First-principles data

Formula, Space group, Case, Functional, Remark, Result
KAgHfTe2Se, P21/m, "Nb on Hf's site, in the growth that favours it most", r2SCAN+rVV10 with HSE06 band edges, -, ΔEf(q = +1) with the Fermi energy at the VBM 0.69 eV; ΔEf(q = 0) with the Fermi energy at the VBM 0.49 eV; ΔEf(q = -1) with the Fermi energy at the VBM 1.03 eV; ΔEf(q = -2) with the Fermi energy at the VBM 2.02 eV
paracelsian-type SrGa2Si2O8, -, "Ga_{Si} defect, site 4e, (x, y, z) = (0.06, 0.08, 0.74), μ limit with the lowest defect E_form", r2SCAN with HSE06 band edges, further charges may be stable, ΔEf(q = 0) with the Fermi energy at the VBM 1.97 eV; ΔEf(q = -1) with the Fermi energy at the VBM 4.09 eV
alpha-magnesium nitride, -, "vanadium incorporated on the magnesium sublattice, in the growth regime where the defect forms most readily", r2SCAN with HSE06 band edges, further charges may be stable, ΔEf(q = +3) with the Fermi energy at the VBM -4.34 eV; ΔEf(q = +2) with the Fermi energy at the VBM -2.92 eV; ΔEf(q = +1) with the Fermi energy at the VBM -0.99 eV
Li2ZnSnSe4, Pc, "Sb on Sn's site, in the growth that favours it most", r2SCAN with HSE06 band edges, -, ΔEf(q = +1) with the Fermi energy at the VBM -0.71 eV; ΔEf(q = 0) with the Fermi energy at the VBM 0.60 eV; ΔEf(q = -1) with the Fermi energy at the VBM 2.46 eV
RbBS3, P21/c, "H_{i} defect, in the growth regime where the defect forms most readily", r2SCAN with HSE06 band edges, -, ΔEf(q = +1) with the Fermi energy at the VBM 0.49 eV; ΔEf(q = 0) with the Fermi energy at the VBM 1.31 eV; ΔEf(q = -1) with the Fermi energy at the VBM 2.89 eV
In6TeO12, R-3, "Mg_{In} defect, in the growth regime where the defect forms most readily", r2SCAN with HSE06 band edges, -, ΔEf(q = +2) with the Fermi energy at the VBM 0.41 eV; ΔEf(q = +1) with the Fermi energy at the VBM 1.18 eV; ΔEf(q = 0) with the Fermi energy at the VBM 2.09 eV; ΔEf(q = -1) with the Fermi energy at the VBM 3.10 eV
celestine (strontium sulfate), Pnma, "Tm_{Sr} defect, in the growth regime where the defect forms most readily", r2SCAN with HSE06 band edges, -, ΔEf(q = +1) with the Fermi energy at the VBM -2.72 eV; ΔEf(q = -1) with the Fermi energy at the VBM 7.25 eV; ΔEf(q = -2) with the Fermi energy at the VBM 13.85 eV; ΔEf(q = -3) with the Fermi energy at the VBM 19.49 eV
C2H9BKN, P21/c, "O_{N} defect, Δμ from equilibrium with the host's decomposition products", r2SCAN+rVV10 with HSE06 band edges, -, ΔEf(q = +1) with the Fermi energy at the VBM 0.00 eV; ΔEf(q = 0) with the Fermi energy at the VBM 1.89 eV; ΔEf(q = -1) with the Fermi energy at the VBM 5.78 eV
aluminum orthovanadate (AlVO4), P-1, "O_{i} defect, in the growth regime where the defect forms most readily", r2SCAN with HSE06 band edges, -, ΔEf(q = +3) with the Fermi energy at the VBM 0.65 eV; ΔEf(q = +2) with the Fermi energy at the VBM 0.87 eV; ΔEf(q = +1) with the Fermi energy at the VBM 1.40 eV; ΔEf(q = 0) with the Fermi energy at the VBM 2.58 eV; ΔEf(q = -1) with the Fermi energy at the VBM 5.09 eV; ΔEf(q = -2) with the Fermi energy at the VBM 7.79 eV
SrGe2P2, P42mc, "O on P's site, in the growth that favours it most", r2SCAN with HSE06 band edges, -, ΔEf(q = +1) with the Fermi energy at the VBM 1.72 eV; ΔEf(q = -1) with the Fermi energy at the VBM 3.20 eV
WMoS4, Cmm2, "Nb_{Mo} defect, in the growth regime where the defect forms most readily", r2SCAN+rVV10 with HSE06 band edges, -, ΔEf(q = 0) with the Fermi energy at the VBM 0.23 eV; ΔEf(q = -1) with the Fermi energy at the VBM 0.34 eV
In2(CN2)3, R-3c, "In vacancy, in equilibrium with the phases into which the crystal would decompose", r2SCAN with HSE06 band edges, -, ΔEf(q = +1) with the Fermi energy at the VBM 5.69 eV; ΔEf(q = -1) with the Fermi energy at the VBM 7.77 eV; ΔEf(q = -2) with the Fermi energy at the VBM 8.80 eV; ΔEf(q = -3) with the Fermi energy at the VBM 11.12 eV